(001)-oriented Pt₅InSi surface (space group P4/mmm, tetragonal) by GGA-PBEsol => γ_surf 1.82 J m-2
(101)-oriented FeUO₄ surface (space group Pbcn, orthorhombic) by r2SCAN meta-GGA => γ_surf 1.07 J m-2
Zr5Sn4 (space group P63/mcm), (10-11) surface by r2SCAN meta-GGA => γ_surf 1.51 J m-2
(131)-oriented SrLaAu₃ surface (space group Cmcm, orthorhombic) by GGA-PBEsol => γ_surf 0.71 J m-2